r2SCAN meta-GGA run on Sc3GaN4 (I4/mmm), (100) surface, 11.2 Å film finished: ionization potential = 3.96 eV